C substituting for Si close to the interface of SiO2 with the polar 4H-SiC surfaces, 1.4 Å beneath the SiO2-covered (000-1) C face of 4H-SiC, interface 2, site coordinated to 4 C by HSE06 (remark: one site in one model; shallow levels aren't counted; includes a wider rearrangement of the stack) => stable charge with the Fermi level at the VBM of 4H-SiC 2 e, stable charge with the Fermi level at the CBM of 4H-SiC 0.00 e